DFT results

| Compound | Symmetry | System | Functional | Remark | Result |
|---|---|---|---|---|---|
| cubic SrTiO3 | Pm-3m, No. 221 | substitutional lithium impurity at the strontium site | DD-RSH-CAM | - | d_min(Li–O), q = +1 1.94 Å; off-center displacement of Li (charge state +1) 0.82 Å; d_min(Li–O), q = -1 2.05 Å; off-center displacement of Li (charge state -1) 1.15 Å |
| amorphous HfO2 bearing 6.7 OH groups per square nanometer | - | N atom (in C8H25N4Sn; bonded to 2 C and Sn, and to Hf of the surface) of reacted Sn(NMe2)4 (turned into C8H25N4Sn (with H from the slab, on Hf and O)), 0.84 nm⁻² coverage | HSE06 ΔSCF on r²SCAN+rVV10 geometries | not checked against measurements; one small patch, and a learned potential made the glass; other products may be lower | N 1s core-level shift relative to N bonded to 2 C and Sn in gas-phase Sn(NMe2)4 -0.63 eV |
| zirconium replacing one aluminum atom in the outermost layer of the (110) surface of IrAl terminated by aluminum and iridium | - | - | r²SCAN+rVV10 on rescaled rev-vdW-DF2 geometries | the same calculation in rev-vdW-DF2 missed its lab check on pure metals | E_sub (Zr replacing Al, solid Zr and Al as references) -0.39 eV; E_seg (vs. equivalent site 4.4 Å deep, negative when this site is preferred) -1.25 eV |
| InP | F-43m | in shear on (111) along [1-10], other stresses relaxed | DFT (PBEsol) | - | Cauchy shear stress at 1.4% shear strain 0.35 GPa; Cauchy shear stress at 3.5% shear strain 0.88 GPa; Cauchy shear stress at 7% shear strain 1.72 GPa; Cauchy shear stress at 10.5% shear strain 2.49 GPa; Cauchy shear stress at 14% shear strain 3.17 GPa; Cauchy shear stress at 17.5% shear strain 3.74 GPa |
| [1-100]-tilt symmetric grain boundary on (11-24) in hcp-Ti | - | - | PBEsol + Landauer transport | the same calculation in r2SCAN missed its lab check; the boundary changed form in its last relaxation | AR 6.88 fΩ m²; mean probability of electron backscattering at the interface 82.4 %; G/A (Landauer) 0.1197 ×10¹⁵ S/m² |
| isolated Rh atom on free-standing monolayer 1H-MoS2 containing a tilt grain boundary of misorientation angle 21.8° made of 5- and 7-membered rings with S-S homoelemental bonds | - | - | HSE06+rVV10 on r²SCAN+rVV10 geometries | the same calculation in r2SCAN+rVV10 missed its lab check | binding energy at the most stable site, relative to the free atom (positive = bound) 6.46 eV; relative energy of the permeation transition state (reference: isolated atom) -4.43 eV; energy at the most stable site relative to an adatom on the pristine sheet -3.82 eV; energy at the top of the pass-through path measured from the adatom state on the pristine monolayer -1.78 eV |
| Ge(111), with one H on each top Ge atom | - | etch step (*Ge)3GeH + H2(g) → (*Ge)2GeH2 + *GeH (H2 breaking the Ge-Ge back bond), 1.25 nm² cell | r²SCAN+rVV10 | - | ZPE(TS) − ZPE(adsorbed reactant) 0.01 eV; zero-point energy correction to the TS energy with respect to the isolated reactants 0.04 eV; ΔE_ZPE of adsorption into the pre-reaction state 0.02 eV; change in zero-point energy from the separated reactants to the product 0.14 eV |
| gaseous Ir(PF3)2⁺ | - | singlet, cation of: bis(trifluorophosphine)iridium | ωB97X-D3(BJ) | - | zero point energy (ZPE) 0.635 eV |